First-principles data

We ran r2SCAN+rVV10 on VScAsSe2 in P2/m and found that its formation energy from the elements is -1.28 eV atom⁻¹.
When CoTa2HfB3 in Cmcm is calculated with r2SCAN, the total magnetic moment per atom is 0.00 μB/atom.
We ran r2SCAN+U on Ni6CuCa2LiO16 in P1 and found that its volume is 11.8 Å3/atom.
We ran r2SCAN+rVV10 on HfP2Se7 in Fdd2 and found that its total magnetic moment per atom is 0.00 μB/atom.
When La(TeO2)(SO4) in P-421m is calculated with r2SCAN+rVV10, the calculated density is 4.76 g/cm^3, the E_hull (compound itself excluded from the hull) is 191 meV per atom and the cohesive energy is 4.97 eV atom⁻¹.
We ran HSE06 on Re3Se4F in P-1 and found that its calculated VBM–CBM gap is 1.84 eV.
When AgGeF3 in P3 is calculated with r2SCAN+rVV10, the calculated density is 5.64 g/cm^3, the E_hull (compound itself excluded from the hull) is 41 meV per atom, the cohesive energy is 3.92 eV atom⁻¹ and the DOS at the Fermi level is 0.05 per eV per atom.
We ran HSE06+D3 on Ir2CoS5 in P21/m and found that its maximum local magnetic moment is 2.34 μ_B, its magnetic polarization J is 0.00 T and its energy of the lowest non-ferromagnetic order relative to the ferromagnetic state is -125 meV per magnetic atom.
When BiRu2La5 in I4/mcm is calculated with r2SCAN, the volume is 30.3 Å3/atom.
When Pt3ZnO4(011) surface in Cmmm is calculated with r2SCAN, the work function Φ is 5.78 eV.
When ThOsSiO in P4/nmm is calculated with r2SCAN, the volume is 16.8 Å3/atom.
When Al2MnCaO6 in P212121 is calculated with r2SCAN+U (remark: the magnetic order is undecided), the maximum local magnetic moment is 2.63 μ_B, the magnetic polarization J is 0.00 T and the energy of the lowest non-ferromagnetic order relative to the ferromagnetic state is 0.0 meV per magnetic atom.